Calculated properties

At the HSE06 level, a neutral vacant C site (site 7 of 8) in HfSi7C8 (Pm, no. 6) (32 atoms per supercell) (remark: doubtful) shows a cell spin magnetic moment of 0.500 Bohr magnetons and a maximum local spin moment of 0.109 Bohr magnetons.

According to PBE, Cu substituting for Cd in CdAl2O4 (I41/amd) (1 in 4) has a cell spin magnetic moment of 1 Bohr magnetons and a maximum local spin moment of 0.607 Bohr magnetons.

According to PBE, Se replacing Sb in Al4P2AsSb (R3m, no. 160) (1 out of 4) (remark: doubtful) has a cell spin magnetic moment of 0.194 Bohr magnetons and a maximum local spin moment of 0.015 Bohr magnetons.

According to PBEsol, Se replacing Cl in SrBiO2Cl (Cmcm, no. 63) (16.7% Se substitution) has a cell spin magnetic moment of 1 Bohr magnetons and a maximum local spin moment of 0.402 Bohr magnetons.

At the PBE level, C replacing N (site 2 of 3) in YAl7N8 (Cmmm, no. 65) (6.25% C substitution) (remark: doubtful: the moment doesn't fit the electron count, so bands are partly filled on this k-mesh) shows a cell spin magnetic moment of 0.751 Bohr magnetons and a maximum local spin moment of 0.257 Bohr magnetons.

According to PBEsol+U, Ti replacing vanadium in LiVF3 (R3c, no. 161) (12.5% Ti substitution) has a cell spin magnetic moment of 23 Bohr magnetons and a maximum local spin moment of 2.751 Bohr magnetons.

At the PBE level, a neutral Cd vacancy in CdZnSSe (R3m) (28-atom cell) (remark: doubtful: the moment doesn't fit the electron count, so bands are partly filled on this k-mesh) shows a cell spin magnetic moment of 0.605 Bohr magnetons and a maximum local spin moment of 0.186 Bohr magnetons.

At the PBEsol level, Ga replacing Si in γ-nickel orthosilicate (1 out of 4) shows a cell spin magnetic moment of 15 Bohr magnetons and a maximum local spin moment of 1.514 Bohr magnetons.

At the PBEsol level, Ti substituting for Sc (site 1 of 2) in Sc2InAlO6 (R3) (1 in 8) shows a cell spin magnetic moment of 0.924 Bohr magnetons and a maximum local spin moment of 0.743 Bohr magnetons.

At the PBE+D3(BJ) level, Bi substituting for Pb (4-fold site) in PbZnSSe (P3m1) (1 in 8) (remark: doubtful: the moment doesn't fit the electron count, so bands are partly filled on this k-mesh) shows a cell spin magnetic moment of 0.557 Bohr magnetons and a maximum local spin moment of 0.060 Bohr magnetons.

According to LDA, a neutral vacant K site in KCoO2 (Cmme, no. 67) (32 atoms per supercell) (remark: doubtful) has a cell spin magnetic moment of 0.280 Bohr magnetons and a maximum local spin moment of 2.208 Bohr magnetons.

According to PBE, a neutral H interstitial in W3MoO12 (Pmm2) (32-atom cell) has a cell spin magnetic moment of 1 Bohr magnetons.

At the PBE level, Br substituting for Te (site 2 of 3) in a sheet of Bi2Sb2Se3Te3 (1 in 6) (remark: doubtful) shows a cell spin magnetic moment of 0.330 Bohr magnetons and a maximum local spin moment of 0.069 Bohr magnetons.

At the TPSS level, N substituting for C in 2H-SiC (P63mc) (1 in 24) (remark: doubtful) shows a cell spin magnetic moment of 0.223 Bohr magnetons and a maximum local spin moment of 0.002 Bohr magnetons.

At the optB88-vdW level, I substituting for Se (site 3 of 3) in W2SSe3 (P-6m2) (1 in 18) (remark: doubtful: the moment doesn't fit the electron count, so bands are partly filled on this k-mesh) shows a cell spin magnetic moment of 0.536 Bohr magnetons and a maximum local spin moment of 0.107 Bohr magnetons.

According to rev-vdW-DF2, a neutral vacant Mn site in Sc2MnGeTe5 (P3m1, no. 156) (36 atoms per supercell) (remark: doubtful: the moment doesn't fit the electron count, so bands are partly filled on this k-mesh) has a cell spin magnetic moment of 13.65 Bohr magnetons and a maximum local spin moment of 4.068 Bohr magnetons.

According to RPBE, N replacing O (site 5 of 6) in SnSiO4 (P2, no. 3) (8.33% N substitution) has a cell spin magnetic moment of 1 Bohr magnetons and a maximum local spin moment of 0.504 Bohr magnetons.

At the RPBE level, B replacing C in SiC2N4 (Pn-3m, no. 224) (1 out of 8) shows a cell spin magnetic moment of 0.979 Bohr magnetons and a maximum local spin moment of 0.352 Bohr magnetons.

According to PW91, N replacing O in stishovite (silica) (P42/mnm, no. 136) (25% N substitution) has a cell spin magnetic moment of 0.973 Bohr magnetons and a maximum local spin moment of 0.300 Bohr magnetons.

At the PBE level, Fe substituting for Ga in In2GaAlP4 (P3m1) (1 in 4) (remark: doubtful: the moment doesn't fit the electron count, so bands are partly filled on this k-mesh) shows a cell spin magnetic moment of 4.708 Bohr magnetons and a maximum local spin moment of 3.295 Bohr magnetons.

At the WC level, a neutral vacant Ga site in hexagonal gallium nitride (36 atoms per supercell) shows a cell spin magnetic moment of 3 Bohr magnetons and a maximum local spin moment of 0.244 Bohr magnetons.

At the r2SCAN level, Pb replacing Al in scandium aluminate (R3c, no. 161) (25% Pb substitution) shows a cell spin magnetic moment of 1 Bohr magnetons and a maximum local spin moment of 0.156 Bohr magnetons.

At the HSE06 level, a neutral vacant Mn site in InMnO3 (P63/mmc, no. 194) (30 atoms per supercell) (remark: not the ground state) shows a cell spin magnetic moment of 17 Bohr magnetons and a maximum local spin moment of 3.168 Bohr magnetons.

According to LDA, a neutral vacant Ge site (site 6 of 9) in Ge3Si (Cm, no. 8) (36 atoms per supercell) (remark: doubtful) has a cell spin magnetic moment of 0.238 Bohr magnetons and a maximum local spin moment of 0.035 Bohr magnetons.

At the LDA level, Se replacing Cl (next to 1 Ca and 2 Mg) in CaMgCl4 (C2/m, no. 12) (1 out of 24) shows a cell spin magnetic moment of 1 Bohr magnetons and a maximum local spin moment of 0.702 Bohr magnetons.

At the PBE+D3 level, In substituting for Sn (site 2 of 2) in CdZnSn2O6 (R3) (1 in 8) shows a cell spin magnetic moment of 0.999 Bohr magnetons and a maximum local spin moment of 0.108 Bohr magnetons.

According to PBE, a neutral vacant As site (site 1 of 2) in Al4As2PSb (Pm, no. 6) (32 atoms per supercell) has a cell spin magnetic moment of 0.924 Bohr magnetons and a maximum local spin moment of 0.044 Bohr magnetons.

According to PBE, Ge replacing Ga in Fe3GaO6 (R3, no. 146) (1 out of 4) has a cell spin magnetic moment of 19 Bohr magnetons and a maximum local spin moment of 3.747 Bohr magnetons.

At the PBE level, Zr replacing vanadium in sodium orthovanadate (I-42m, no. 121) (1 out of 4) shows a cell spin magnetic moment of 1 Bohr magnetons and a maximum local spin moment of 0.170 Bohr magnetons.

At the PBE+D4 level, a neutral vacant Al site (site 1 of 2) in InAl2N3 (Cmc21, no. 36) (24 atoms per supercell) shows a cell spin magnetic moment of 3 Bohr magnetons and a maximum local spin moment of 0.813 Bohr magnetons.

At the SCAN level, a neutral vacant Si site (site 1 of 2) in GeSi5N8 (I-4, no. 82) (28 atoms per supercell) shows a cell spin magnetic moment of 4 Bohr magnetons and a maximum local spin moment of 0.551 Bohr magnetons.

At the LDA level, In replacing Ti in SnTiS4 (P-3m1, no. 164) (1 out of 4) (remark: doubtful) shows a cell spin magnetic moment of 0.000 Bohr magnetons and a maximum local spin moment of 0.000 Bohr magnetons.